perovskite polymorph of KNbO3, (111) film coherently strained by 0% in plane, Cm space group | r2SCAN+rVV10 (remark: not checked against measurements; functionals give different space groups) | mean bond length of K 2.827 Å | shortest bond of K 2.752 Å | effective coordination number of K 11.8 | largest displacement of K from its ideal site 0.10 Å | mean bond length of Nb 1.969 Å | shortest bond of Nb 1.895 Å